Simulation summary

According to r2SCAN-D4/SMD//B3LYP-D4 with 12 explicit outer waters, the reaction [Fe(H2O)6]³⁺ + S2O3²⁻ ⇌ [Fe(S2O3)(H2O)5]⁺ + H2O in aqueous solution (ligand, in any protonation state: thiosulfate) (remark: the same calculation in ωB97M-V/SMD missed its lab check; the method's mean absolute error on like measurements is 1.9 log units) has a log10 K_assoc at T = 25 °C of 6.5.
At the ωB97M-V/SMD//B3LYP-D4 with 12 explicit outer waters level, the aqueous equilibrium [Hg(H2O)6]²⁺ + C3H3N2⁻ ⇌ [Hg(C3H4N2)(OH)(H2O)2]⁺ + 3 H2O (ligand, in any protonation state: imidazole) (remark: this method missed its lab check; the method's mean absolute error on like measurements is 1.8 log units) shows a log10 K_assoc at T = 25 °C of 19.1 and a standard Gibbs energy of reaction (ΔrG°) at 25 °C of -109.2 kJ/mol.
At the PBE0-D3(BJ)/SMD//B3LYP-D4 with 12 explicit outer waters level, the complexation equilibrium [Mn(H2O)6]²⁺ + C3H3N2⁻ ⇌ [Mn(C3H4N2)(OH)(H2O)4]⁺ + H2O in water (ligand, in any protonation state: imidazole) (remark: the same calculation in ωB97M-V/SMD missed its lab check; the method's mean absolute error on like measurements is 2.2 log units) shows a log10 K_assoc at T = 25 °C of 10.1.
At the ωB97M-V/C-PCM//B3LYP-D4 with no outer waters level, HO2⁻ binding to [Y(H2O)8]³⁺ in water to give [Y(HO2)(H2O)6]²⁺ with release of 2 H2O (ligand, in any protonation state: peroxide) (remark: the same calculation in ωB97M-V/SMD missed its lab check) shows a log10 K_assoc at T = 25 °C of 21.9.
At the LC-ωPBE-D3(BJ)/SMD//B3LYP-D4 with no outer waters level, the aqueous equilibrium [Zn(H2O)6]²⁺ + C6H4N3⁻ ⇌ [Zn(C6H4N3)(H2O)5]⁺ + H2O (ligand, in any protonation state: benzotriazole) (remark: the same calculation in ωB97M-V/SMD missed its lab check; the method's mean absolute error on like measurements is 8.8 log units) shows a log10 K_assoc at T = 25 °C of 7.7.
At the ωB97M-V/C-PCM//B3LYP-D4 with no outer waters level, the binding of C6H5O7³⁻ to [Zn(H2O)6]²⁺ in water to give [Zn(C6H5O7)(H2O)3]⁻ and 3 H2O (ligand, in any protonation state: citrate) (remark: the same calculation in ωB97M-V/SMD missed its lab check) shows a log10 K_assoc at T = 25 °C of 28.1.
According to r2SCAN-D4/SMD//B3LYP-D4 with no outer waters, the aqueous ligand exchange [InF(H2O)5]²⁺ + F⁻ → [InF2(H2O)4]⁺ + H2O (remark: the same calculation in ωB97M-V/SMD missed its lab check; the method's mean absolute error on like measurements is 8.8 log units; a structure keeps a stray imaginary mode) has a log10 K_assoc at T = 25 °C of 19.5.
According to PBE0-D3(BJ)/SMD//B3LYP-D4 with no outer waters, the aqueous complexation reaction [Ru(C3H4N2)(H2O)5]3+ + C3H4N2 = [Ru(C3H4N2)2(H2O)4]3+ + H2O (ligand, in any protonation state: pyrazole) (remark: the same calculation in ωB97M-V/SMD missed its lab check; the method's mean absolute error on like measurements is 8.8 log units) has a log10 K_assoc at T = 25 °C of 9.1.